Computed values

At the WC level, β-MgPd<sub>3</sub>(111) surface (Pm-3m, cubic) (4.5 Å film) shows a calculated band gap of 0.00 eV.

According to r²SCAN, MnFeNi(11-20) surface (P3m1, trigonal) (3.7 Å film) (remark: doubtful) has a calculated band gap of 0.00 eV.

According to r²SCAN, Nb<sub>2</sub>WCo<sub>9</sub> (R3m, rhombohedral) has a calculated band gap of 0.00 eV.

According to GGA-PBE, TiNiGe(010) surface (Pnma, orthorhombic) (3.8 Å film) has a calculated band gap of 0.00 eV.